Calculated properties

* GeSe<sub>2</sub> with an amorphous structure, reaction Ge-Se + HBr → Ge-Br + H-Se of one molecule with one Ge-Se bond, molecule alongside, prior to cleavage of one 2.5 Å bond chosen for its low-lying saddle point, between the attacked Ge (bonded to 3 Se) and the leaving Se (bonded to 2 Ge, angle at Se 93°): r²SCAN+rVV10 (remark: a learned potential made the glass) leaving-group distance d(Ge–Se_lg) at the attacked Ge 2.51 Å, distance of the molecule's bromine atom from the attacked germanium atom 7.47 Å, distance of the transferred hydrogen atom from the molecule's bromine atom 1.45 Å, distance of the transferred hydrogen atom from the leaving selenium atom 6.05 Å